crystal & system & theory & remark & result \\
\hline
Sr and Sn co-doped wurtzite GaN (12.5% and 12.5% of cation sites, respectively) & stress-free, one quasi-random Ga36Sr6Sn6N48 cell, uniform polarization reversal through the layered hexagonal structure & HSE06 on r2SCAN+rVV10 geometries & - & calculated electronic band gap (at the transition state) 1.5 eV \\
barium- and tantalum-codoped ZrO2, space group Pbcn (No. 60), cation-site fractions 6.25% Ba and 12.5% Ta & stress-free, one quasi-random Zr26Ta4Ba2O64 cell & HSE06 on r2SCAN+rVV10 geometries & not checked against measurements & calculated electronic band gap (counting any defect levels) 5.2 eV \\
polar orthorhombic (Pca21) Hf0.75Zr0.25O2 with Si on 6.25% of the cation sites & stress-free, one quasi-random Hf23Zr7Si2O64 cell, uniform polarization reversal with the polar and spacer layers swapping roles & HSE06 on r2SCAN+rVV10 geometries & - & calculated electronic band gap (at the transition state) 6.2 eV \\
Sr and Ti co-doped wurtzite AlN (4.17% and 4.17% of cation sites, respectively) & stress-free, one quasi-random Al44Sr2Ti2N48 cell, lowest unconstrained path found for polarization reversal in 48 formula units & HSE06 on r2SCAN+rVV10 geometries & - & calculated electronic band gap (at the transition state) 3.6 eV \\
layered hexagonal (held flat) Al0.75Sc0.25N with Mg on 8.33% of the cation sites and Ti on 8.33% of the cation sites & stress-free, one quasi-random Al28Sc12Ti4Mg4N48 cell & DFT-LDA & the same calculation in HSE06 missed its lab check & calculated electronic band gap (counting any defect levels) 1.0 eV \\
antipolar orthorhombic (Pbca) Hf0.5Zr0.5O2 with Al on 3.12% of the cation sites, Gd on 3.12% of the cation sites and compensating vacancies on 1.56% of the O sites & stress-free, one quasi-random Hf15Zr15AlGdO63 cell & HSE06 on r2SCAN+rVV10 geometries & not checked against measurements; 4f levels left out & calculated electronic band gap (counting any defect levels) 5.5 eV \\
polar orthorhombic (Pca21) HfO2 with uncompensated vacancies on 3.12% of the O sites & (111) film at 0% biaxial strain, Hf32O62 cell, uniform polarization reversal with oxygen crossing the cation planes, through Pbcm & HSE06 on r2SCAN+rVV10 geometries & - & calculated electronic band gap (at the transition state) 2.6 eV \\
P42/nmc HfO2 with Se replacing 3.12% of the anions & stress-free, Hf32O62Se2 cell & HSE06 on r2SCAN+rVV10 geometries & not checked against measurements; the tetragonal cell is distorted, and is tetragonal only on average & calculated electronic band gap (counting any defect levels) 4.0 eV \\